With r2SCAN+rVV10, we obtain for Ti2OsAu2 in I4/mmm a magnetic moment of 0.00 Bohr magnetons per atom.
Calculations on InO(NO3) in Pcca with r2SCAN+rVV10 yield a magnetic moment of 0.00 Bohr magnetons per atom.
Calculations on anti-litharge copper monoiodide with HSE06+D3 yield a magnetic moment of 0.00 Bohr magnetons per atom.
With r2SCAN+rVV10, we obtain for Ni3GeTe2 in P6_3/mmc a magnetic moment of 0.00 Bohr magnetons per atom.
Calculations on AlSbO4 in I41md with r2SCAN+rVV10 yield a magnetic moment of 0.00 Bohr magnetons per atom.
With r²SCAN, we obtain for RaTaAsO5 in Pnma a magnetic moment of 0.00 Bohr magnetons per atom.
Calculations on Mg2Au3PaO6 in P6_3/mcm with r²SCAN yield a magnetic moment of 0.00 Bohr magnetons per atom.
Calculations on Mg3Ni2Rh2Sn5 in R3m with r²SCAN yield a magnetic moment of 0.00 Bohr magnetons per atom.